DFT results

Calculations on interstitial O near the interface of amorphous SiO2 on amorphous InGaZnO4 (model 2) (1.9 Å from interface 2 in a-SiO2, bonded to 1 O for q = +1 and to 1 In + 1 Si for q = -2) with HSE06 hybrid DFT (remark: one site in one model; a metastable level; includes a wider rearrangement of the stack; the defect moves or rebonds away from this site; not converged with the cell's size; this method missed its lab check; includes rebonding) yield a Franck–Condon (vertical) transition level from charge -1 to -2, above E_v of a-InGaZnO4 of 3.24 eV, an E(q = -2, geometry of q = -1) − E(q = -2, relaxed geometry) of 2.12 eV and a mass-weighted displacement ΔQ between charge states -1 and -2 of 11.1 amu^½ Å.